Formula & Symmetry & Case & Functional & Remark & Result \\
\hline
Fe4 Si2 Zr1(001) slab & P4₂/mnm & 9.2 Å thick film & MS-PBEl & - & work function φ 4.4 eV \\
Bi1 In1 Mg14 & P4/mmm & neutral In-on-Mg antisite defect (site 3 of 5), 32-atom cell, chemical potentials of the pure elements & DFT-HSE06 & doubtful: it includes the strain energy of another functional's geometry & E_form 0.0 eV \\
Hf2 Mo1 Si2 Ta1(110) slab & Pmc2₁ & 9.7 Å thick film & vdW-DF-cx & doubtful: it includes the strain energy of another functional's geometry & surface formation energy 3.3 J/m2 \\
Fe1 In2 Se4 & I-42m & - & DFT-r2SCAN & - & magnetic moment 0.6 μB/atom \\
WRhPt & Imm2 & (110) surface, 8.9 Å film & DFT-HSE06 & - & work function φ 5.1 eV \\
Au1 La1 O1(11-20) slab & R-3m & 8.1 Å thick film & DFT-PBEsol & - & CBM depth below vacuum 2.9 eV \\
Ca2AlO4 & I4/mmm & neutral Ca interstitial, 35-atom cell & DFT-HSE06 & - & electronic density of states near the Fermi level (within about 0.4 eV) 0.456 states/eV per atom \\
Ge1 In2 S1 Te2 & I4mm & - & MS0 & - & electronic density of states near the Fermi level (within about 0.2 eV) 0.455 states/eV per atom \\
cubic Hf₃N₄ & - & Ni incorporated on the Hf sublattice, 1/12 substitution & DFT-HSE06 & - & substitution energy E_sub 7.4 eV \\
Au1 In2 Pd8 & Immm & - & DFT-HSE06 & doubtful: it includes the strain energy of another functional's geometry & enthalpy of formation -0.4 eV per atom \\
Sc1 Zr8 & - & (001) film, thickness t ≈ 9 Å & DFT-PBEsol & - & lattice parameter a 9.531 Å; ⟨d_NN⟩ 3.012 Å; thickness between the outermost atoms 6.793 Å \\
Ni2AsPO8 & Imm2 & - & SCAN0 & doubtful: it includes the strain energy of another functional's geometry & energy of mixing ΔE_mix (reference states: NiAsO₄ and NiPO₄, both in space group I41md) 5.390 meV per atom \\